HfO2 in Pca21, Sc on Hf's site, charge +1, spin 1, about C1 symmetry, nucleus: O with 3 Hf at 2.03 to 2.23 Å, 2.57 Å from the atom with the most spin / PBEsol on HSE06 geometries (remark: a lower, rearranged state exists; the electron may be partly the host's own) / ¹⁷O isotropic hyperfine coupling constant: -4.68 MHz / ¹⁷O dipolar hyperfine coupling T (A∥ = a$_{iso}$ + 2T): -9.97 MHz / C$_{Q}$(¹⁷O): 1.91 MHz / integrated spin magnetization in the atom's Voronoi volume: 0.130 electrons
periclase (magnesium monoxide), Ga$_{Mg}$-v$_{Mg}$ complex, charge +2, spin 3/2, about C2v symmetry, nucleus: O with 6 Mg at 2.09 to 2.14 Å, 5.12 Å from the atom with the most spin, mean of 2 alike / DD-PBE0 on HSE06 geometries / ¹⁷O isotropic hyperfine coupling constant: -0.78 MHz / ¹⁷O dipolar hyperfine coupling T (A∥ = a$_{iso}$ + 2T): -1.54 MHz / C$_{Q}$(¹⁷O): -0.72 MHz / integrated spin magnetization in the atom's Voronoi volume: 0.025 electrons
HfZrO4 in Pc, Cr on Hf's site, polar orthorhombic phase, Hf and Zr in alternate (001) planes, charge 0, spin 1, about C1 symmetry, nucleus: O with 1 Cr at 1.97 Å, 2 Zr at 2.15 to 2.28 Å and 1 Hf at 2.40 Å, 1.97 Å from the atom with the most spin / DD-PBE0 on HSE06 geometries / ¹⁷O isotropic hyperfine coupling constant: 3.90 MHz / ¹⁷O dipolar hyperfine coupling T (A∥ = a$_{iso}$ + 2T): 4.03 MHz / C$_{Q}$(¹⁷O): -3.12 MHz / integrated spin magnetization in the atom's Voronoi volume: -0.028 electrons
sapphire (aluminum(III) oxide), C$_{Al}$-La$_{Al}$ complex, charge -2, spin 1/2, about C1 symmetry, nucleus: O with 3 Al at 1.77 to 1.83 Å, 2.43 Å from the atom with the most spin / r²SCAN on HSE06 geometries (remark: in a test radical the isotropic part was over 25% off the all-electron value) / ¹⁷O isotropic hyperfine coupling constant: -52.9 MHz / ¹⁷O dipolar hyperfine coupling T (A∥ = a$_{iso}$ + 2T): -10.0 MHz
baddeleyite (zirconium(IV) oxide), Nb$_{Zr}$-Si$_{Zr}$ complex, charge 0, spin 1/2, about C1 symmetry, nucleus: O with 1 Nb at 2.00 Å and 2 Zr at 2.11 to 2.19 Å, 2.0 Å from the atom with the most spin / DD-PBE0 on HSE06 geometries / ¹⁷O isotropic hyperfine coupling constant: 3.39 MHz / ¹⁷O dipolar hyperfine coupling T (A∥ = a$_{iso}$ + 2T): -4.47 MHz / C$_{Q}$(¹⁷O): -1.59 MHz / integrated spin magnetization in the atom's Voronoi volume: 0.034 electrons
bixbyite diindium trioxide in Ia$\bar{3}$, N$_{O}$-v$_{In}$ complex, charge 0, spin 1, on the In site with 6 O at a mean 2.19 Å, about C1 symmetry, nucleus: O with 4 In at 2.17 to 2.22 Å, 2.91 Å from the atom with the most spin / HSE06 / ¹⁷O isotropic hyperfine coupling constant: -7.14 MHz / ¹⁷O dipolar hyperfine coupling T (A∥ = a$_{iso}$ + 2T): -1.57 MHz / integrated spin magnetization in the atom's Voronoi volume: 0.028 electrons / s-orbital spin population in the atom's PAW sphere: 0.002 electrons / PAW-sphere p spin population of the atom: 0.022 electrons
zircon-type hafnium(IV) silicate, F$_{O}$-Y$_{Hf}$ complex, charge +1, spin 1/2, about Cs symmetry, nucleus: O with 1 Si at 1.63 Å and 2 Hf at 2.13 to 2.25 Å, 2.72 Å from the atom with the most spin, mean of 2 alike / PBEsol on HSE06 geometries / ¹⁷O isotropic hyperfine coupling constant: -2.44 MHz / ¹⁷O dipolar hyperfine coupling T (A∥ = a$_{iso}$ + 2T): -7.15 MHz / C$_{Q}$(¹⁷O): -2.32 MHz / integrated spin magnetization in the atom's Voronoi volume: 0.044 electrons
cubic yttrium sesquioxide, Ca$_{Y}$-Hf$_{Y}$ complex, charge +1, spin 1/2, on the Y site with 6 O at a mean 2.28 Å and the Y site with 6 O at a mean 2.28 Å, about C1 symmetry, nucleus: O with 4 Y at 2.26 to 2.35 Å, 2.83 Å from the atom with the most spin / HSE06 / ¹⁷O isotropic hyperfine coupling constant: -8.56 MHz / ¹⁷O dipolar hyperfine coupling T (A∥ = a$_{iso}$ + 2T): -11.8 MHz / C$_{Q}$(¹⁷O): -1.68 MHz / asymmetry parameter η: 0.25 / integrated spin magnetization in the atom's Voronoi volume: 0.069 electrons / s-orbital spin population in the atom's PAW sphere: 0.002 electrons
tetragonal strontium titanium trioxide, Os$_{Ti}$, charge +2, spin 1, about C1 symmetry, nucleus: O with 1 Os at 1.93 Å, 1 Ti at 2.06 Å and 2 Sr at 2.74 to 2.77 Å, 1.93 Å from the atom with the most spin / HSE06 (remark: some of the distortion may be the host's own) / ¹⁷O isotropic hyperfine coupling constant: -4.71 MHz / ¹⁷O dipolar hyperfine coupling T (A∥ = a$_{iso}$ + 2T): 6.72 MHz / C$_{Q}$(¹⁷O): -4.75 MHz / asymmetry parameter η: 0.01 / integrated spin magnetization in the atom's Voronoi volume: 0.161 electrons / s-orbital spin population in the atom's PAW sphere: 0.002 electrons
zircon-type ZrSiO$_{4}$, P$_{Si}$-P$_{Si}$ complex, charge +1, spin 1/2, about Cs symmetry, nucleus: O with 1 P at 1.55 Å and 2 Zr at 2.24 to 2.33 Å, 4.37 Å from the atom with the most spin, mean of 2 alike / PBEsol on HSE06 geometries (remark: this charge is never the stable one) / ¹⁷O isotropic hyperfine coupling constant: -6.29 MHz / ¹⁷O dipolar hyperfine coupling T (A∥ = a$_{iso}$ + 2T): -0.16 MHz / C$_{Q}$(¹⁷O): -5.12 MHz / integrated spin magnetization in the atom's Voronoi volume: 0.002 electrons
quartz (silicon(IV) oxide) in P3$_{2}$21, Ge$_{Si}$-S$_{O}$ complex, charge -1, spin 1/2, about C1 symmetry, nucleus: O with 1 Si at 1.58 Å and 1 Ge at 1.82 Å, 1.82 Å from the atom with the most spin / DD-PBE0 on HSE06 geometries (remark: a lower, rearranged state exists) / ¹⁷O isotropic hyperfine coupling constant: -25.6 MHz / ¹⁷O dipolar hyperfine coupling T (A∥ = a$_{iso}$ + 2T): -2.23 MHz / C$_{Q}$(¹⁷O): -6.00 MHz / integrated spin magnetization in the atom's Voronoi volume: 0.013 electrons
monoclinic gallium sesquioxide, Pb$_{Ga}$, charge 0, spin 1/2, on the Ga site with 6 O at a mean 2.00 Å, about Cs symmetry, nucleus: O with 2 Ga at 1.81 Å and 1 Pb at 2.19 Å, 2.19 Å from the atom with the most spin / HSE06 (remark: this charge is never the stable one) / ¹⁷O isotropic hyperfine coupling constant: -119 MHz / ¹⁷O dipolar hyperfine coupling T (A∥ = a$_{iso}$ + 2T): -16.2 MHz / C$_{Q}$(¹⁷O): 6.44 MHz / asymmetry parameter η: 0.19 / integrated spin magnetization in the atom's Voronoi volume: 0.105 electrons / s-orbital spin population in the atom's PAW sphere: 0.014 electrons
rutile (titanium(IV) oxide), Mg$_{Ti}$-v$_{O}$ complex, charge +1, spin 1/2, about C1 symmetry, nucleus: O with 3 Ti at 1.92 to 2.10 Å, 2.59 Å from the atom with the most spin / DD-PBE0 on HSE06 geometries (remark: this charge is never the stable one) / ¹⁷O isotropic hyperfine coupling constant: -9.45 MHz / ¹⁷O dipolar hyperfine coupling T (A∥ = a$_{iso}$ + 2T): -10.8 MHz / integrated spin magnetization in the atom's Voronoi volume: 0.064 electrons
indium gallium zinc oxide (InGaZnO$_{4}$) in P2/m, Li$_{Zn}$-Zn$_{Ga}$ complex, Ga and Zn ordered in rows, charge +1, spin 3/2, about C1 symmetry, nucleus: O with 1 Ga at 1.92 Å, 1 Li at 2.00 Å and 1 Zn at 2.05 Å, 3.34 Å from the atom with the most spin / HSE06 / ¹⁷O isotropic hyperfine coupling constant: -16.8 MHz / ¹⁷O dipolar hyperfine coupling T (A∥ = a$_{iso}$ + 2T): -41.7 MHz / C$_{Q}$(¹⁷O): -13.3 MHz / asymmetry parameter η: 0.33 / integrated spin magnetization in the atom's Voronoi volume: 0.825 electrons / s-orbital spin population in the atom's PAW sphere: 0.012 electrons
alpha-quartz germanium(IV) oxide in P3$_{1}$21, Hf$_{Ge}$-v$_{Ge}$ complex, charge -1, spin 1/2, about C1 symmetry, nucleus: O with 1 Ge at 1.70 Å and 1 Hf at 2.10 Å, part of the defect, 2.51 Å from the atom with the most spin / HSE06 / ¹⁷O isotropic hyperfine coupling constant: -8.87 MHz / ¹⁷O dipolar hyperfine coupling T (A∥ = a$_{iso}$ + 2T): -4.33 MHz / C$_{Q}$(¹⁷O): -6.91 MHz / asymmetry parameter η: 0.05 / integrated spin magnetization in the atom's Voronoi volume: 0.024 electrons / s-orbital spin population in the atom's PAW sphere: 0.001 electrons
wurtzite ZnO in P63mc, Ag on Zn's site next to a vacancy of Zn, charge 0, spin 1/2, about Cs symmetry, nucleus: O with 4 Zn at 1.98 Å, 2.98 Å from the atom with the most spin / DD-PBE0 on HSE06 geometries / ¹⁷O isotropic hyperfine coupling constant: -4.17 MHz / ¹⁷O dipolar hyperfine coupling T (A∥ = a$_{iso}$ + 2T): -6.14 MHz / integrated spin magnetization in the atom's Voronoi volume: 0.033 electrons
rutile tin(IV) oxide, N$_{O}$-Sb$_{Sn}$ complex, charge +1, spin 1/2, about Cs symmetry, nucleus: O with 3 Sn at 2.06 to 2.08 Å, 2.94 Å from the atom with the most spin, mean of 2 alike / PBEsol on HSE06 geometries / ¹⁷O isotropic hyperfine coupling constant: -0.38 MHz / ¹⁷O dipolar hyperfine coupling T (A∥ = a$_{iso}$ + 2T): -3.58 MHz / C$_{Q}$(¹⁷O): 6.32 MHz / integrated spin magnetization in the atom's Voronoi volume: 0.020 electrons
hexagonal lanthanum sesquioxide in P$\bar{3}$m1, Si$_{La}$-v$_{La}$ complex, charge -1, spin 1/2, about C1 symmetry, nucleus: O with 1 O at 2.40 Å and 4 La at 2.48 to 3.04 Å, with the most spin / PBEsol on HSE06 geometries (remark: this charge is never the stable one) / ¹⁷O isotropic hyperfine coupling constant: -23.9 MHz / ¹⁷O dipolar hyperfine coupling T (A∥ = a$_{iso}$ + 2T): -88.4 MHz / C$_{Q}$(¹⁷O): -9.88 MHz / integrated spin magnetization in the atom's Voronoi volume: 0.614 electrons